Computed values

Calculations on Pt₄Ge in P1̄, No. 2 with DFT (PBEsol) yield an enthalpy of formation of -0.21 eV per atom.
With LAK, we obtain for YMg₂SbO₆ in R3, No. 146 an enthalpy of formation of -2.85 eV per atom.
Calculations on GaIn₂Sb₃ in C2/c, No. 15 with BEEF-vdW (remark: doubtful: it includes the strain energy of another functional's geometry) yield an enthalpy of formation of 0.08 eV per atom.
Calculations on Zr2WC2 in P4/mbm with DFT (PBEsol) yield an enthalpy of formation of -0.36 eV per atom.